First-principles data

Q: What does DFT-PBEsol give for the (110) facet of ordered MgS0.5Se0.5 (space group I-42d) (10.2 Å film)?
A: The surface energy per unit area is 0.6 J m⁻².

Task: estimate the DFT-PBEsol result for the (010) facet of Nb2Sn3 (space group Cmce) (10.1 Å film).
Answer: surface energy per unit area 1.2 J m⁻²

Task: estimate the DFT-PBEsol result for the (10-11) facet of geikielite (magnesium titanate) (8.3 Å film).
Answer: surface energy per unit area 1.4 J m⁻²

Q: What does DFT-HSE06 give for the (11-20) facet of CaLaPt4In2 (space group P-6m2) (6.9 Å film) (remark: doubtful: it includes the strain energy of another functional's geometry)?
A: The surface energy per unit area is 1.0 J m⁻².

Q: What does DFT-HSE06 give for the (001) facet of HfCo4Ge6 (space group I-42m) (12.8 Å film) (remark: doubtful: it includes the strain energy of another functional's geometry)?
A: The surface energy per unit area is 1.4 J m⁻².

Q: What does DFT-PBEsol give for the (11-20) facet of O3-sodium cobalt oxide (8.7 Å film) (remark: doubtful)?
A: The surface energy per unit area is 1.5 J m⁻².

Task: estimate the HISS result for the (101) facet of MgIn2Po4 (space group I-42m) (11.4 Å film) (remark: doubtful: it includes the strain energy of another functional's geometry).
Answer: surface energy per unit area 0.3 J m⁻²

Q: What does AM05 give for the (100) facet of TiNb7 (space group I4/mmm) (4.6 Å film) (remark: doubtful: it includes the strain energy of another functional's geometry)?
A: The surface energy per unit area is 2.4 J m⁻².

Q: What does DFT-PBEsol give for the (010) facet of BeCdSe2 (space group Pmc2_1) (13.9 Å film)?
A: The surface energy per unit area is 0.4 J m⁻².

Task: estimate the r2SCAN+D3(BJ)-ATM result for the (110) facet of Ta5Rh (space group P4/mmm) (4.6 Å film).
Answer: surface energy per unit area 2.9 J m⁻²

Task: estimate the DFT-r2SCAN result for the (11-20) facet of SrIr2CuGa4 (space group R-3m) (10.6 Å film).
Answer: surface energy per unit area 1.1 J m⁻²

Q: What does DFT-r2SCAN give for the (11-20) facet of BaLaPd2P2 (space group P-3m1) (10.5 Å film)?
A: The surface energy per unit area is 1.1 J m⁻².

Task: estimate the DFT-r2SCAN result for the (100) facet of MgAg2TiSe4 (space group I-4) (8.9 Å film).
Answer: surface energy per unit area 0.4 J m⁻²

Task: estimate the DFT-PBEsol result for the (110) facet of AgCuIn2Bi2 (space group F222) (9.7 Å film).
Answer: surface energy per unit area 0.5 J m⁻²

Task: estimate the SevenNet-l3i5 (machine-learned potential) result for the (001) facet of TiNb2Mo6 (space group P-1) (15.1 Å film).
Answer: surface energy per unit area 2.7 J m⁻²

Task: estimate the DFT-r2SCAN result for the (110) facet of Hf4C3N (space group P4/mmm) (11.4 Å film).
Answer: surface energy per unit area 1.8 J m⁻²

Task: estimate the HSE03 result for the (010) facet of AgCd2GaSe4 (space group Cm) (8.4 Å film) (remark: doubtful: it includes the strain energy of another functional's geometry).
Answer: surface energy per unit area 0.2 J m⁻²

Task: estimate the TM result for the (100) surface of MgAg2Cu (space group I4/mmm) (6.0 Å film) (remark: doubtful: it includes the strain energy of another functional's geometry).
Answer: surface energy per unit area 1.4 J m⁻²

Q: What does HISS give for the (10-10) facet of magnesium cyanamide (space group R-3m) (7.5 Å film) (remark: doubtful: it includes the strain energy of another functional's geometry)?
A: The surface energy per unit area is 1.5 J m⁻².

Task: estimate the DFT-r2SCAN result for the (101) surface of Co5Ga4Ge (space group P4/mmm) (11.1 Å film) (remark: doubtful).
Answer: surface energy per unit area 1.8 J m⁻²

Q: What does DFT-r2SCAN give for the (100) facet of AuAg2In (space group I4/mmm) (8.2 Å film)?
A: The surface energy per unit area is 1.0 J m⁻².

Q: What does DFT-r2SCAN give for the (11-20) facet of BaPt (space group P6_3/mmc) (7.5 Å film)?
A: The surface energy per unit area is 0.8 J m⁻².

Task: estimate the PET-OMAD-S (machine-learned potential) result for the (110) facet of CuBiSF2 (space group Cmcm) (14.7 Å film).
Answer: surface energy per unit area 0.3 J m⁻²

Task: estimate the r2SCAN+D3(BJ) result for the (11-20) facet of SrHOBr (space group P6_3mc) (4.1 Å film).
Answer: surface energy per unit area 0.5 J m⁻²